With r²SCAN, we obtain for Al2H3F3 in P1 a ΔE_f of -1.93 eV per atom. Calculations on Ba6Sn2NBr in P21/c with r²SCAN yield a ΔE_f of -1.03 eV per atom. With r²SCAN+rVV10, we obtain for Rb2TlBi3 in P-3m1 a ΔE_f of -0.30 eV per atom. Calculations on Ti2CTe2 in R-3m with optB86b-vdW yield a ΔE_f of -0.71 eV per atom. With r²SCAN+rVV10, we obtain for lanthanum yttrium aluminum telluride (La2YAlTe6) in Cmc2_1 a ΔE_f of -1.46 eV per atom. With r²SCANh, we obtain for scheelite-type WPbO4 in I4_1/a a ΔE_f of -2.05 eV per atom. Experiment gives it a formation enthalpy of -1121.3 kJ/mol (tetragonal, 298 K). With r²SCAN+U+rVV10, we obtain for MoNbO2F6 in C2 a ΔE_f of -2.83 eV per atom. Calculations on Zn7(CN2)6(OH)F in Cm with r²SCAN+rVV10 yield a ΔE_f of -0.38 eV per atom. Calculations on zirconium niobium oxide (ZrNb3O6) in P6_322 with r²SCAN yield a ΔE_f of -2.75 eV per atom. Calculations on potassium magnesium phosphide (K4MgP14) in C2/c (NM calculation) with r²SCAN yield a ΔE_f of -0.43 eV per atom. Calculations on titanium selenide (TiSe) in P6_3/mmc with r²SCAN yield a ΔE_f of -1.22 eV per atom. In experiments on TiSe (phase not stated), the formation enthalpy is -222 kJ/mol (298.15 K, provisional value, uncertainty 42 kJ/mol, phase homogeneity range uncertain, calorimetry). Calculations on Al4As2S3 in P1 with r²SCAN+rVV10 yield a ΔE_f of -0.93 eV per atom. Calculations on magnesium antimonide (Mg3Sb2) in I-42d with r²SCAN yield a ΔE_f of -0.51 eV per atom. Experiment gives Mg3Sb2 (P-3m1) a formation enthalpy of -68.1 kcal/mol. With r²SCANh, we obtain for Zn2I5Cl in C2/c a ΔE_f of -0.68 eV per atom. With r²SCAN+U+rVV10, we obtain for calcium copper oxide (CaCuO2) in P4/mmm a ΔE_f of -2.06 eV per atom. Calculations on rock-salt HgTe with r²SCAN+rVV10 yield a ΔE_f of -0.07 eV per atom. In experiments on HgTe (F-43m), the formation enthalpy is -33.9 kJ/mol (298 K). Calculations on cesium lithium copper selenide (Cs2LiCu5Se6) in Pmn2_1 with r²SCAN yield a ΔE_f of -0.65 eV per atom. With r²SCAN, we obtain for LiTiNbO5 in Cmc21 a ΔE_f of -2.98 eV per atom. With r²SCAN, we obtain for Gd2Si2O7 in C2/m a ΔE_f of -3.44 eV per atom. Calculations on the Hf-Ta-Au compound HfTaAu in P4/nmm with r²SCAN yield a ΔE_f of -0.36 eV per atom. With r²SCAN, we obtain for Hf6Al6Ga6ScLa6Ca6SbO48 in P1 a ΔE_f of -3.27 eV per atom. Calculations on AlMoB2O6 in R-3 with HSE06 yield a ΔE_f of -2.46 eV per atom. Calculations on platinum tin oxide (Pt2SnO6) in P2/m with HSE06 yield a ΔE_f of -0.84 eV per atom. With r²SCAN, we obtain for Li5Si2B12 in C2 a ΔE_f of -0.22 eV per atom. Calculations on La2Pb6Ca7Ge6Si3O34 in Pm with r²SCAN yield a ΔE_f of -2.52 eV per atom. With r²SCAN+rVV10, we obtain for gallium aluminum antimonide (GaAl3Sb4) in I-42m a ΔE_f of -0.23 eV per atom. With r²SCAN+rVV10, we obtain for sodium sulfide (Na2S3) in C2/c a ΔE_f of -0.83 eV per atom. In experiments on Na2S3 (phase not stated), the formation enthalpy is -103.4 kcal/mol (298 K). Calculations on the Lu-Cu compound LuCu in Pm-3m with r²SCAN+rVV10 yield a ΔE_f of -0.28 eV per atom. Calculations on indium aluminum oxide (InAlO3) in P6_3/mmc with r²SCAN yield a ΔE_f of -2.55 eV per atom. With r²SCAN, we obtain for Mn4Al3Si5 in P4mm a ΔE_f of -0.24 eV per atom. With r²SCAN0, we obtain for potassium hafnium oxide (K2HfO3) in Cmcm a ΔE_f of -2.72 eV per atom. Calculations on the Mg-Au-Zn compound MgAu4Zn3 in R-3m with r²SCAN yield a ΔE_f of -0.33 eV per atom.